Calculated properties

## BiLi$_{2}$Cs (Pmmn)
r2SCAN meta-GGA results
volume: 34 Å³ per atom

## AuK$_{3}$Se$_{2}$ (R$\bar{3}$c)
HSE06 hybrid DFT results
calculated min. direct gap: 3.27 eV

## NiNbB$_{2}$ (Pnma)
DFT (PBE) results
volume: 10 Å³ per atom

## Cs5GdS4 (Cmc21)
DFT (PBE) results
theoretical density: 3.45 g/cm3
formation energy ΔE$_{cp}$ relative to the most competing phases: 9 meV/atom
cohesive energy of the solid: 3.30 eV/atom